First-principles data

Within detailed balance with unit sticking on rev-vdW-DF2, cyclo[C(CH2CH3)CH2CH2CHCHCH](ads) on Mo(321) (remark: this method missed its lab check on binding energies) is found to have a log10(k_des/s⁻¹) at 200 °C of -13.2, a log10(k_des/s⁻¹) at 300 °C of -7.6 and a log10(k_des/s⁻¹) at 400 °C of -3.7. gaseous PdS (name: palladium monosulfide) was studied in r2SCAN-D4//ωB97X-D3(BJ) (remark: the singlet is spin-contaminated, so the true gap is probably about twice this), where its singlet energy relative to the triplet (without ZPE) equals 0.53 eV. the gas-phase dissociation Si(nPr)(OMe)2⁺ → Si(nPr)(OMe) + OCH3⁺ (rearranged) was studied in ωB97M-V//ωB97X-D3(BJ) (remark: not checked against measurements), where its energy of dissociation at 0 K equals 4.73 eV. The Hf-vacancy pair (Hf_Si–Va_O) in α-quartz silica (net spin 0 μB at charge +2 and 1 μB at charge +1, in a metastable form at charge +1) was studied in DFT (r2SCAN) (remark: it has rearranged away from the named sites; one charge is never the lowest (negative U); an unsure charge correction; from an extrapolated curve; such values missed their lab check), where its Franck–Condon energy EFC in final charge state +1, from the ground-state geometry of initial charge state +2 equals 2.11 eV. Within r2SCAN+rVV10, an O atom (in CO2; bonded to C; accepting an H bond from O) of reacted CO2 (turned into CHO3 (with OH from the slab, on Hf)) on a-HfO2 with OH coverage of 6.7 nm⁻² (coverage 0.84 per nm²) (remark: one small patch, and a learned potential made the glass; other products may be lower) is found to have a bond distance R(O–C) of 1.23 Å, a H-bond distance as acceptor, measured to the H on the donor O of 1.56 Å and a height relative to the topmost heavy atom of the surface before adsorption of -0.2 Å. a free-standing (0001) film of 2 cation layers cut from hexagonal (P-3m1) La2O3 (indexed on a 3.9 × 3.9 × 6.1 Å cell, bare) was studied in LDA on r2SCAN+rVV10 geometries (remark: not checked against measurements), where its surface formation energy (mean of both faces) equals 0.96 J/m², its energy relative to the bulk hexagonal (P-3m1) phase equals 804.5 meV per cation and its vacuum-level difference ΔE_vac between the two sides (absolute value) equals 0.00 eV. Within r2SCAN+rVV10, tricarbonyl(trimethylenemethane)ruthenium adsorbed on a full inhibitor layer of butanal (bound by butanal → C4H7O* + ½ H2; 3.8 per nm²), less one molecule per cell, on bare Ru(0001) (1.57 nm² cell) is found to have a shortest adsorbate–surface O–Ru distance (O of the adsorbate, Ru of the surface) of 2.44 Å, a Δz of the precursor's Ru from the undisturbed layer's top heavy atom, positive above it of 0.9 Å and a total Bader charge of the adsorbed molecule of -0.04 e. Al on Zn's site next to N on O's site in InGaZnO4 (P2/m) (with its cations ordered, in its lowest form at each charge) was studied in DFT (r2SCAN) (remark: not checked against measurements), where its ΔV_rel (q = +1, EF = EV) equals -0.5 Å3 and its charge-state +1 relaxation volume, Fermi level pinned to the conduction band edge equals 2.7 Å3. Within ωB97M-V//ωB97X-D3(BJ), the gas-phase dissociative ionization e⁻ + HNC → NH + C⁺ + 2 e⁻ (parent molecule: hydrogen isocyanide) is found to have a thermochemical threshold at 0 K of 20.44 eV. CCHCHCC(a) → CHCHC(a) + C2(a), Al3Sc(111), Al/Sc termination was studied in harmonic transition-state theory on RPBE//rev-vdW-DF2 (remark: the surface itself rearranges), where its log10 kf(200 °C) in s⁻¹ equals -1.9, its log10 kf(300 °C) in s⁻¹ equals 0.6, its log10 kf(400 °C) in s⁻¹ equals 2.3 and its log10 of the site-normalized backward rate constant in s⁻¹ at unit coverages, 300 °C equals 3.2. Within DFT-PBEsol, polar Pca2₁ ZrO2 containing Mg on 3.12% of cation sites together with compensating O-site vacancies on 1.56% of O sites ((111) film at -2% biaxial strain, one quasi-random Zr31MgO63 cell, uniform polarization reversal through the tetragonal structure) (remark: not checked against measurements) is found to have a total energy change on polarization reversal with the dopant configuration frozen of 9.4 meV per formula unit and a c-axis spontaneous polarization, half the polarization change on switching of 52.9 μC cm⁻². the Ta(CH3O)3(NH) adsorbate on an ε-TaN(10-11) slab with N termination was studied in RPBE//rev-vdW-DF2 (remark: the same calculation in rev-vdW-DF2 missed its lab check), where its ΔE_form, energy zero set by solid Ta and CH4, H2O, NH3 and H2 gases equals -0.67 eV. the formation of [VF2(H2O)4]⁺ from [VF(H2O)5]²⁺ and F⁻ in water with loss of H2O was studied in LC-ωPBE-D3(BJ)/SMD//B3LYP-D4 with no outer waters (remark: the same calculation in ωB97M-V/SMD missed its lab check; the method's mean absolute error on like measurements is 8.8 log units), where its decadic logarithm of the complexation constant at 25 °C equals 21.0. an isolated Rh adatom at an Zn-alloyed A-type step edge on Rh(111) (Zn in alternate edge sites) was studied in transition-state theory on RPBE with PBEsol's prefactor (remark: the same calculation in r2SCAN+rVV10 missed its lab check on barriers; the added element's arrangement is assumed), where its hopping rate per path along the step edge, at its foot, at 25 °C equals 0.95 s⁻¹, its hopping rate per path along the step edge, at its foot, at 100 °C equals 340 s⁻¹, its hopping rate per path along the step edge, at its foot, at 250 °C equals 280000 s⁻¹ and its hopping rate per path along the step edge, at its foot, at 400 °C equals 1.2e+07 s⁻¹. Within HSE06 on r2SCAN geometries, an O atom (bonded to 4 In at 2.08 to 2.29 Å) in amorphous InGaZnO_x (In/Ga/Zn molar ratio 10/1/1) (defect-free, quenched sample 1) (remark: such values missed their lab check; a learned potential made the glass) is found to have a C_Q(¹⁷O) of -2.27 MHz. Within RPBE//r2SCAN+rVV10, the etch step *WO2 + *F → WO2F(g) (the W is an adatom, and takes F from the terrace) on W(110) + 8.0 F nm⁻² (terrace) (1.13 nm² cell) (remark: not checked against measurements; a higher saddle may lie on the way; the open-shell product is less sure) is found to have a max_(i<j) (Ej − Ei) along the reaction path, including desorption of 2.58 eV. Within r2SCAN+rVV10 + transition-state theory with a kT/h prefactor, a Si dangling bond (backed by three C) near the interface of nitrided SiO2 on the polar faces of 4H-SiC (0.7 Å into the 4H-SiC from interface 1, the Si face, (0001), of 4H-SiC against nitrided SiO2, total charge 0, reaction: Si-H + H2O → Si-OH + H2) (remark: one path at one site in one model; not checked against measurements) is found to have a log10(kf/s⁻¹) with zero-point energy correction at 125 °C of -4.2, a log10(kf/s⁻¹) with zero-point energy correction at 400 °C of 3.0, a zero-point-corrected log10 of the reverse reaction rate in s⁻¹ at 125 °C of -22.9 and a zero-point-corrected log10 of the reverse reaction rate in s⁻¹ at 400 °C of -8.0. wurtzite Al0.75Sc0.25N with 4.17% Si on the cation sublattice and 4.17% C on the anion sublattice (stress-free, one quasi-random Al34Sc12Si2C2N46 cell) was studied in DFT-PBEsol (remark: the same calculation in HSE06 missed its lab check), where its calculated energy gap (counting any defect levels) equals 2.90 eV. Within harmonic transition-state theory on rev-vdW-DF2, the reaction CH3Br* → CH3* + Br* on Si-terminated tetragonal MoSi2(112) (remark: this method missed its lab check on barriers) is found to have a log10 kf(200 °C) in s⁻¹ of 6.7, a log10 kf(300 °C) in s⁻¹ of 7.6, a log10 kf(400 °C) in s⁻¹ of 8.3, a log10 of the site-normalized backward rate constant in s⁻¹ at unit coverages, 300 °C of -11.5 and a reactive sticking coefficient at 300 °C (log10) of -3.6. Within PBE0-D3(BJ)//ωB97X-D3(BJ), the reactant-side complex in the gas-phase protolytic ligand exchange ScCl3 + HN(CH3)2 → Sc(N(CH3)2)Cl2 + HCl (singlet) (remark: not checked against measurements) is found to have a 298 K enthalpy referenced to the isolated reactants of -173.7 kJ/mol. Within PBE0-D3(BJ)/SMD//B3LYP-D4, Ga-P bond breaking by HF(aq) in GaP modeled as a Ga(OH)2(H2O)-PH2 cluster (4 further explicit waters, etchant at 1 mol/L, a path on which the metal first binds the new group) (remark: this method missed its lab check; the change with temperature is unreliable; the metal has fewer neighbors than in many solids, so may react far more easily than its film; the metal may hold too few waters; ωB97M-V's barriers on metals are below measured ones) is found to have a log10 of the Eyring rate constant per bond (s⁻¹) at 80 °C and 1 M etchant of 2.0. the unimolecular decomposition of SnHBr3(g) to SnHBr2(g) and Br(g) was studied in r2SCAN-D4//ωB97X-D3(BJ) (remark: not checked against measurements), where its BDE at 0 K equals 3.11 eV. Within PBE0-D3(BJ)//ωB97X-D3(BJ), the reactant complex of the gas-phase reaction Hf(CH3O)(MeCp)2(CH3) + Si(OH)(NH2)3 → Hf(OSi(NH2)3)(MeCp)2(CH3) + CH3OH (singlet; second reactant: a molecular model of a silanol on nitride; surface modeled: silicon nitride) (remark: not checked against measurements) is found to have a 298 K enthalpy referenced to the isolated reactants of -40.0 kJ/mol. Al(CH3CH(CH2)CH3)Cp* → Al(CH3CH(CH2)CH3)* + Cp* on Al/Rh-terminated RhAl(110) (* = adsorbed) was studied in rev-vdW-DF2 (remark: this method missed its lab check), where its energy barrier for the surface reaction from the adsorbed initial state equals 0.26 eV. Within transition-state theory on r2SCAN+rVV10, the reaction [C6H5S]* + Ru(EtCp)2 → EtCp* + [C6H5S]Ru(EtCp) (Ru(EtCp)2 = bis(ethylcyclopentadienyl)ruthenium) at a full inhibitor layer of benzenethiol (bound by PhSH → C6H5S* + ½ H2; 5.4 per nm²), less one molecule per cell, on bare Cu(111) slab (1.48 nm² cell, gas at 10 Pa) (remark: not checked against measurements; a higher saddle may lie on the way; an inhibitor lifts off the surface, over an unknown barrier; from a constrained structure, not a true saddle; the separated products may be too high; with estimated vibrations) is found to have a log10 of the net rate per site in s⁻¹ at 150 °C, ignoring competing reactions of -31.4, a log10 of the net rate per site in s⁻¹ at 250 °C, ignoring competing reactions of -25.5 and a log10 of the net rate per site in s⁻¹ at 350 °C, ignoring competing reactions of -21.5. the polar dissociation of an isolated Mo(CO)2(PH3) molecule to Mo(CO)2⁻ and PH3⁺ by electron impact was studied in PBE0-D3(BJ)//ωB97X-D3(BJ) (remark: not checked against measurements), where its thermochemical threshold at 0 K equals 10.40 eV. Within transition-state theory on optB88-vdW//r2SCAN+rVV10 (no better than guessing on published processes), the initial uptake of tetrakis(dimethylamido)molybdenum after the inhibitor bis(dimethylamino)dimethylsilane (100 Pa; a layer with a one-molecule gap in each cell wherever it stays) on adsorbate-free TiN(100) paired with non-crystalline Al2O3 bearing 7.2 OH per square nanometre (precursor at 10 Pa) (remark: r2SCAN+rVV10 missed its lab check on sticking probabilities; first steps on ideal surfaces, not a film's selectivity; one patch of a glass that a learned potential made; the slab has a lower form; this approach missed its lab check on selectivity; uptake on TiN(100) may be too high) is found to have a log10 of the uptake rate on TiN(100) over that on Al2O3 at 150 °C of 0.0. benzotriazole adsorbed on bare α-Al2O3(0001) (coverage 0.73 per nm², intact) was studied in RPBE-D3//r2SCAN+rVV10, where its ΔE_ads (negative means binding) equals -1.88 eV. Within r2SCAN+rVV10, BCl3 adsorbed on bare In0.5Ga0.5As(110) (coverage 0.69 per nm², intact) (remark: this method missed its lab check; the alloy is an ordered stand-in) is found to have a ΔE_ads (negative means binding) of -1.22 eV. The band of the bend of OH bonded to Si (the higher in wavenumber of 2 such; one mode per cell) on OH-terminated 4H-SiC(0001) (one OH per surface Si atom) (1.0 nm² cell) was studied in r2SCAN+rVV10 (remark: an idealized termination), where its harmonic frequency ω equals 1069 cm-1 and its harmonic band position after H → D exchange equals 786 cm-1. polar Pca2₁ ZrO2 containing Sc on 6.25% of cation sites together with compensating O-site vacancies on 1.56% of O sites (clamped to the polar phase's (111) plane at -3% biaxial strain, in its own lowest orientation, one quasi-random Zr30Sc2O63 cell) was studied in DFT (r2SCAN) (remark: not checked against measurements), where its energy referenced to the polar Pca21 film equals -1.7 meV per formula unit. Within DFT (LDA), a parallel bilayer of GaSe-type AlS on H-MoTe2 in AbA BccB stacking (sites lettered from the bottom, anions in capitals, strained to a common lattice) (remark: not checked against measurements) is found to have a vacuum-aligned VBM (upper-side vacuum) of -5.121 eV and a vacuum-aligned CBM (top-side vacuum reference) of -4.432 eV.